DFT results

Crystal & Symmetry & Case & Functional & Remark & Result & experiment \\
\hline
Ac$_{2}$HfN$_{2}$O$_{2}$ & I4/mmm, no. 139 & - & r2SCAN & - & electron band mass 0.47 m0 & - \\
Ca$_{2}$Co$_{2}$CuO$_{5}$ & Amm2, no. 38 & - & HSE06 & doubtful: the cells may be in different spin or electronic states, so their differences needn't come from the stated change & largest local spin magnetic moment μ$_{spin}$ 1.015 μ_B & - \\
SiTaW & P$\bar{6}$2m, no. 189 & - & PBEsol & - & near-Fermi-level density of states (DOS, window half-width ≈ 0.2 eV) 0.342 states/eV per atom & - \\
BrIKRb & P4/mmm, no. 123 & -1.6% biaxial strain in the (110) plane & PBEsol & without LO-TO splitting & highest phonon wavenumber at q = 0 (without LO–TO splitting) 128 cm^-1 & - \\
AlW8 & I4/mmm & - & PBEsol & - & volume per atom 15.6 Å³ per atom & - \\
C$_{8}$Si$_{5}$V$_{3}$ & P3m1, no. 156 & - & PBEsol & doubtful: the cells may be in different spin or electronic states, so their differences needn't come from the stated change & spin polarization P close to the Fermi level 2.00 % & - \\
Cd$_{4}$GeO$_{8}$Si & P2/m, no. 10 & +2.4% biaxial strain in the (010) plane, other dimensions held & PBE0-1/3 & - & calculated band gap 3.51 eV & - \\
Ga$_{2}$S$_{3}$Te$_{2}$ & C2/m, no. 12 & - & r2SCAN+D3(BJ) & - & volume per atom 25.7 Å³ per atom & - \\
SSeZr & Cm, no. 8 & - & rev-vdW-DF2 & - & volume per atom 23.8 Å³ per atom & - \\
O$_{4}$TaYb & I4$_{1}$/amd, no. 141 & - & HSE06 & 4f levels left out & calculated lowest direct bandgap 5.987 eV; modulus of rigidity (Hill average) 27.41 GPa; VRH Young's modulus 77.46 GPa; second-order elastic constant C$_{11}$ 258.6 GPa; second-order elastic constant C$_{12}$ 91.94 GPa; second-order elastic constant C$_{13}$ 91.20 GPa & - \\
Mn$_{2}$Mo$_{3}$Ni$_{3}$Pt$_{2}$ & P4/mmm, no. 123 & -2% biaxial strain in the (110) plane & BEEF-vdW & - & near-Fermi-level density of states (DOS, window half-width ≈ 0.2 eV) 0.869 states/eV per atom; spin polarization P close to the Fermi level -9.56 %; largest local spin magnetic moment μ$_{spin}$ 3.363 μ_B & - \\
CdCo$_{6}$Hf$_{4}$Mg$_{3}$ & Pm, no. 6 & - & PBEsol & - & formation energy -0.06 eV/atom & - \\
alpha-B & R$\bar{3}$m, no. 166 & +1.6% uniaxial strain along [11-20], other dimensions held & HSE03 & - & calculated lowest direct bandgap 2.408 eV; reciprocal of the direction-averaged inverse hole effective mass 0.280 m0 & B (amorphous): smallest direct gap 2.08 eV (298 K, onset of direct absorption, tentative assignment, 0.37 um film, optical absorption); unstrained B (β-rhombohedral, R-3m): hole mass 1.8 m_e \\
AsLuSb & P4/nmm, no. 129 & - & r2SCAN & - & formation energy -0.76 eV/atom & - \\
weberite-type La$_{3}$NbO$_{7}$ & Pnma, no. 62 & +2.4% biaxial strain in the (100) plane, other dimensions held & r2SCAN & - & mean nearest-neighbour (NN) spacing 2.179 angstrom; shortest O–neighbor distance in the first coordination shell 1.924 angstrom; maximum first-shell O–neighbour separation r$_{max}$ 2.512 angstrom & - \\
SrScS2 & Imma & P-1 order & HSE06 & doubtful: it includes the strain energy of another functional's geometry & formation energy -2.02 eV/atom & - \\
Al$_{2}$PbRb$_{2}$Sn & P4mm, no. 99 & +6.75% shear strain between [110] and [001] & MACE-MPA-0 (machine-learned potential) & - & strain energy E$_{s}$ 4.526 meV atom⁻¹; shear component of the stress tensor 0.644 GPa & - \\
Ga$_{2}$In$_{2}$PSb$_{3}$ & P$\bar{4}$m2, no. 115 & - & PET-OMat-S (machine-learned potential) & - & compression modulus 45 GPa & - \\
Ni$_{3}$PdPtY & Imma, no. 74 & - & SevenNet-0 (machine-learned potential) & - & min. optical phonon freq. at Γ (imag. as negative) 12.50 cm^-1 & - \\
Ba$_{2}$In$_{7}$Sn & P$\bar{4}$m2, no. 115 & -1.5% uniaxial strain along [110] & PBEsol & - & strain energy E$_{s}$ 1.079 meV atom⁻¹; uniaxial tensile stress (negative in compression) -0.765 GPa & - \\
ordered Pd$_{2}$In$_{0.5}$Ga$_{2.5}$ & Cm, no. 8 & - & PBEsol & - & near-Fermi-level density of states (DOS, window half-width ≈ 0.2 eV) 0.292 states/eV per atom & - \\
Mg2In3GaO8 & R-3m & - & AM05 & doubtful: it includes the strain energy of another functional's geometry & formation energy -1.91 eV/atom & - \\
F$_{8}$LuSrY & C2, no. 5 & - & HSE06 & - & volume per atom 13.2 Å³ per atom & - \\
CdMnTe2 & Cm & +2% biaxial strain in the (001) plane & LDA & - & net spin moment 0.00 μB per atom & - \\